DFT results

crystal  space group  theory  result
Y₂SiMoO₈  C2  r²SCAN  calculated largest gap near E_F 2.623 eV; calculated ε(lowest unoccupied) − ε(highest occupied) 2.623 eV
Sr2PdAg  P21/m  r²SCAN  closest atom–atom distance 2.836 Å